With optPBE-vdW, we obtain for BaCuGe$_{3}$ (I4mm, tetragonal) a volume of 22.1 A^3/atom.
With r2SCAN meta-GGA, we obtain for Ta$_{2}$V (P4/nmm, tetragonal) an electronic density of states near the Fermi level (within about 0.4 eV) of 1.360 states/eV per atom.
With SCAN, we obtain for Na$_{3}$Li$_{3}$TePo$_{2}$ (Imm2, orthorhombic) a volume of 29.0 A^3/atom.
Calculations on nickel trialuminide (Pmmm, orthorhombic) with DFT-LDA yield a volume of 13.5 A^3/atom.
Calculations on Cu2SiS2Te (Imm2) (at 12 GPa) with r²SCANh yield a computed E$_{g}$^dir of 1.808 eV.
With r2SCAN meta-GGA, we obtain for VCu (P2$_{1}$/m, monoclinic) a volume of 12.3 A^3/atom.
With vdW-DF-C09, we obtain for LaCN$_{2}$F (Cmcm, orthorhombic) a computed band-gap energy of 2.53 eV.
Calculations on RbMgH$_{2}$Cl (P4/mmm, tetragonal) with AFQMC yield a cohesive energy per atom of 2.613 eV/atom.